Simulation summary

r²SCAN gives TiSiO4 (space group Pnc2, no. 30) a formation energy of -3.03 eV per atom.

optB88-vdW predicts that PtAu2Al (space group I4/mcm) (remark: doubtful: it includes the strain energy of another functional's geometry) has a formation energy of -0.34 eV per atom.

PBEsol predicts that Zr3FeO (space group Pm-3m) (remark: not the ground state) has a formation energy of -1.01 eV per atom.

HSE06 gives Au2CaSiTe4 (space group I-42m) a formation energy of -0.46 eV per atom.

r²SCAN gives HfMoTiN3 (space group P-3m1, no. 164) a formation energy of -1.33 eV per atom.

LDA predicts that ScPdCoIn (space group F-43m, no. 216) (remark: doubtful) has a formation energy of -0.55 eV per atom.

PBEsol predicts that Ti8Si5C (space group I-4, no. 82) has a formation energy of -0.66 eV per atom.

LDA gives TlPF6 (space group R-3m) a formation energy of -2.71 eV per atom.

AM05 predicts that chalcopyrite AgGaS2 (space group I-42d) (remark: doubtful: it includes the strain energy of another functional's geometry) has a formation energy of -0.47 eV per atom. As measured, it has a formation enthalpy of -302.8 kJ/mol (298 K, EMF).

r²SCAN predicts that LaNi2SbC (space group Cmcm, no. 63) has a formation energy of -0.40 eV per atom.

vdW-DF-cx gives HfTiAg (space group P4/nmm, no. 129) (remark: doubtful: it includes the strain energy of another functional's geometry) a formation energy of -0.09 eV per atom.

r²SCAN gives NbCu3 (space group P4/nmm) a formation energy of 0.04 eV per atom.

PET-MAD-S 1.6 (machine-learned potential) predicts that Ca2AuCuP2 (space group P-6m2, no. 187) has a formation energy of -0.97 eV per atom.

r²SCAN gives NbMo4Pt2Rh (space group P-4m2, no. 115) a formation energy of -0.24 eV per atom.

HSE06+D3(BJ) predicts that Ti3Se4Te2 (space group P3m1) has a formation energy of -1.13 eV per atom.

PBEsol gives CoNiZn2 (space group P4/mmm, no. 123) a formation energy of -0.12 eV per atom.

PBEsol gives In2GaAlP4 (space group I-4, no. 82) a formation energy of -0.35 eV per atom.

PBEsol gives WCuAl (space group P3112) a formation energy of 0.20 eV per atom.

PBEsol gives ScGaBi2S6 (space group Pm, no. 6) a formation energy of -0.79 eV per atom.

PET-MAD-S 1.6 (machine-learned potential) predicts that K2CdSnS4 (space group I-4) has a formation energy of -1.05 eV per atom.

SevenNet-0 (machine-learned potential) gives Cu2ZnHfS4 (space group I-42m) a formation energy of -0.77 eV per atom.

LDA gives HfTiS4 (space group Pmn21, no. 31) a formation energy of -1.53 eV per atom.

LDA gives InSnSb2 (space group Cmmm, no. 65) a formation energy of 0.00 eV per atom.

r²SCAN predicts that MgAu2Al (space group P4/mmm, no. 123) has a formation energy of -0.48 eV per atom.